DFT results

| Compound | System | Theory | Remark | Result |
|---|---|---|---|---|
| amorphous Si3N4 with 4.3 F and 4.3 NH per nm² | etch step (*N)2SiF2 + FNO(g) → (*N)SiF3 + *N(NO) (FNO breaking the Si-N back bond; once the site has reacted with 1 HF), at the Si that starts bonded to F at 1.58, F at 1.58, N at 1.72 and N at 1.74 Å, whose 1.72 Å bond breaks, 1.16 nm² cell | transition-state theory on r2SCAN+rVV10 | this method missed its lab check on barriers; a lower path may exist; its edge-sharing tetrahedra may be unusually reactive; one patch of a glass that a learned potential made; one site of one small amorphous model; the surface is metastable, as it has a lower form | log10 of the rate of crossing the barrier in s⁻¹ (from the gas at 1 Torr, per free site, 25 °C) -3.3; log10 of the rate of crossing the barrier in s⁻¹ (from the gas at 1 Torr, per free site, 250 °C) -1.4; log10 of the rate of crossing the barrier in s⁻¹ (from the gas at 1 Torr, per free site, 600 °C) -0.1; log10 of the rate constant of crossing the barrier in s⁻¹ (from the adsorbed state, 25 °C) -0.3; log10 of the rate constant of crossing the barrier in s⁻¹ (from the adsorbed state, 250 °C) 4.7; log10 of the rate constant of crossing the barrier in s⁻¹ (from the adsorbed state, 600 °C) 7.3 |
| adsorbate-free Si(001)-(2×1) strained biaxially by +1.5% in the surface plane | reaction SiH3CH3(g) → SiH2CH3* + H* (dissociative adsorption) at the two atoms of one dimer (bare Si and bare Si), 2.44 nm² slab cell | transition-state theory on HSE06-D3(BJ)//r2SCAN+rVV10 | r2SCAN+rVV10 missed its lab check on barriers | log10 of the rate of crossing the barrier in s⁻¹ (from the gas at 1 Torr, per free site, 400 °C) 4.5; log10 of the rate of crossing the barrier in s⁻¹ (from the gas at 1 Torr, per free site, 600 °C) 3.9; log10 of the rate of crossing the barrier in s⁻¹ (from the gas at 1 Torr, per free site, 800 °C) 3.6; log10 of the rate of crossing the barrier in s⁻¹ (from the gas at 1 Torr, per free site, 1000 °C) 3.4; log10 of the rate constant of crossing the barrier in s⁻¹ (from the adsorbed state, 400 °C) 10.3; log10 of the rate constant of crossing the barrier in s⁻¹ (from the adsorbed state, 600 °C) 10.7 |
| Si₀.₅Ge₀.₅(100)-(2×1) slab with every dimer atom bonded to a single H | etch step H2O2(g) → H2O (near the surface, with no covalent bond to it) + O (on the site's own Si and its neighbour Ge), with the surface's Si-Ge (the named bond) parted (the first reaction of H2O2 near the Si-Ge dimer bond of (*Ge)(*GeH)(*Si)SiH), Si site, starting bonds (Å): H 1.49, Si 2.36, Ge 2.40, Ge 2.45, cell 1.22 nm² | transition-state theory on HSE06-D3(BJ)//r2SCAN+rVV10 | r2SCAN+rVV10 missed its lab check on barriers; another bond may react more easily; one random arrangement of the alloy | log10 of the rate of crossing the barrier in s⁻¹ (from the gas at 1 Torr, per free site, 25 °C) -12.5; log10 of the rate of crossing the barrier in s⁻¹ (from the gas at 1 Torr, per free site, 250 °C) -6.0; log10 of the rate of crossing the barrier in s⁻¹ (from the gas at 1 Torr, per free site, 600 °C) -2.4; log10 of the rate constant of crossing the barrier in s⁻¹ (from the adsorbed state, 25 °C) -5.7; log10 of the rate constant of crossing the barrier in s⁻¹ (from the adsorbed state, 250 °C) 1.8 |
| α-cristobalite SiO₂(101) slab terminated by 4.9 single Si–OH groups per nm² of surface | etch step (*O)2TiF2 + HCl(g) → (*O)TiClF2 + *OH (HCl breaking the Ti-O back bond; once the site has reacted with 1 HF; Ti in place of the reacting Si atom; the site also has a dative bond to *OH), periodic slab with a lateral area of 1.63 nm² | transition-state theory on rev-vdW-DF2//r2SCAN+rVV10 | r2SCAN+rVV10 missed its lab check on barriers | log10 of the rate of crossing the barrier in s⁻¹ (from the gas at 1 Torr, per free site, 25 °C) -4.4; log10 of the rate of crossing the barrier in s⁻¹ (from the gas at 1 Torr, per free site, 250 °C) -1.6; log10 of the rate of crossing the barrier in s⁻¹ (from the gas at 1 Torr, per free site, 600 °C) 0.0; log10 of the rate constant of crossing the barrier in s⁻¹ (from the adsorbed state, 25 °C) 0.7; log10 of the rate constant of crossing the barrier in s⁻¹ (from the adsorbed state, 250 °C) 5.5; log10 of the rate constant of crossing the barrier in s⁻¹ (from the adsorbed state, 600 °C) 8.0 |
| AlN(10-10) with full NH₂ coverage of the surface Al sites and full H coverage of the surface N sites (one per site) | reaction N-AlMe2* + H → N-AlMe* + CH4 (ligand's removal by a hydrogen atom; following N-H* + AlMe3 → N-AlMe2* + CH4; the grafted Al is bonded to one N and one NH2 of the surface), 0.93 nm² slab cell | transition-state theory on ωB97M-V//r2SCAN+rVV10 | not checked against measurements | log10 of the rate of crossing the barrier in s⁻¹ (from the gas at 1 Torr, per free site, 100 °C) -8.4; log10 of the rate of crossing the barrier in s⁻¹ (from the gas at 1 Torr, per free site, 200 °C) -5.5; log10 of the rate of crossing the barrier in s⁻¹ (from the gas at 1 Torr, per free site, 300 °C) -3.6; log10 of the rate of crossing the barrier in s⁻¹ (from the gas at 1 Torr, per free site, 400 °C) -2.2 |
| clean Ge(001)-2×1 | reaction C2H2(g) → C2H2* (addition to dangling bonds; one C atom bonds to each site) at neighbouring atoms of two dimers in one row (bare Ge and bare Ge), 2.56 nm² cell | transition-state theory on HSE06-D3(BJ)//r2SCAN+rVV10 | r2SCAN+rVV10 missed its lab check on barriers | log10 of the rate of crossing the barrier in s⁻¹ (from the gas at 1 Torr, per free site, 300 °C) -1.7; log10 of the rate of crossing the barrier in s⁻¹ (from the gas at 1 Torr, per free site, 400 °C) -1.2; log10 of the rate of crossing the barrier in s⁻¹ (from the gas at 1 Torr, per free site, 500 °C) -0.7; log10 of the rate constant of crossing the barrier in s⁻¹ (from the adsorbed state, 300 °C) 3.1; log10 of the rate constant of crossing the barrier in s⁻¹ (from the adsorbed state, 400 °C) 4.3; log10 of the rate constant of crossing the barrier in s⁻¹ (from the adsorbed state, 500 °C) 5.2 |